At the r2SCAN+rVV10 with HSE06's edges level, Y3N2 (space group R-3m) shows a Schottky barrier E$_C$ − E$_F$ at the junction with GaN(10−10) (r2SCAN+rVV10, HSE06-corrected band edges) of 1.00 eV and a Schottky barrier E$_F$ − E$_V$ at the junction with GaN(10−10) (r2SCAN+rVV10, HSE06-corrected band edges) of 2.25 eV.
At the r2SCAN+rVV10 with HSE06's edges level, NbMo$_2$BC (space group Cmcm, orthorhombic) (partner: GaN(10-10), face: (0 1 0)) shows a Schottky barrier E$_C$ − E$_F$ at the junction with GaN(10−10) (r2SCAN+rVV10, HSE06-corrected band edges) of 1.32 eV and a Schottky barrier E$_F$ − E$_V$ at the junction with GaN(10−10) (r2SCAN+rVV10, HSE06-corrected band edges) of 1.93 eV.